DFT results

ScMgPd in I4mm by r2SCAN => volume 19 Å³ per atom
Pd2Se3 in Pmmn by r2SCAN+rVV10 => volume 24 Å³ per atom
LiBa2PtO6 in Fm-3m by r2SCAN => volume 13 Å³ per atom
CaMg in Pm-3m by r2SCAN => volume 31 Å³ per atom
ScMg2Ag8 in C2/m by r2SCAN => volume 18 Å³ per atom
ScZr2Ru4Ga in R-3m by r2SCAN => volume 16 Å³ per atom
Rh2Te in Pnma by r2SCAN => volume 17 Å³ per atom
Mg4Rh2SnGe in P-6m2 by r2SCAN => volume 18 Å³ per atom
TiVCo in Cmcm by r2SCAN => volume 13 Å³ per atom
MgZr2Cu2 in P4/mbm by r2SCAN => volume 18 Å³ per atom
LaScAs2 in R-3m by r2SCAN => volume 25 Å³ per atom
Ca3La3Au4 in Amm2 by r2SCAN => volume 29 Å³ per atom
ScHf in P-6m2 by r2SCAN => volume 23 Å³ per atom
BaLaMn2Se5 in P4/mmm by r2SCAN+rVV10 => volume 26 Å³ per atom
NaGa4I5 in I4/m by r2SCAN+rVV10 => volume 34 Å³ per atom
PrAgSn in P63mc by r2SCAN => volume 26 Å³ per atom